Formula	System	Theory	Remark	Result
reaction Ru(EtCp)* + H* → Ru* + EtCpH* on Ru(10-15)	EtCpH: 1-ethylcyclopentadiene	harmonic transition-state theory on RPBE//rev-vdW-DF2	the saddle is only one stage's, and another may be higher; DFT didn't follow the whole path	log10 of the forward rate constant in s⁻¹ (200 °C, per site at unit coverages) -4.5; log10 of the forward rate constant in s⁻¹ (300 °C, per site at unit coverages) -1.3; log10 of the forward rate constant in s⁻¹ (400 °C, per site at unit coverages) 1.0; log10 of the backward rate constant in s⁻¹ (300 °C, per site at unit coverages) 5.6
Al2O3 on cation-terminated In0.5Ga0.5As(001)	O atom (bonded to 4 Al at 1.76 to 2.28 Å; 6.3 Å into the amorphous Al2O3 from the interface) in a stack	DFT-HSE06	one small model of the interface; the alloy is an ordered stand-in	intrinsic-atomic-orbital (IAO) charge of O (ground state) -0.89 e